First-principles data

* Mn4Sb3Sn (space group P-6m2, no. 187): r²SCAN volume that the moments add 23.08 %, magnetic deformation 8.19 %
* TiNiSi-type CoMnSi: r²SCAN volume that the moments add 10.94 %, magnetic deformation 2.42 %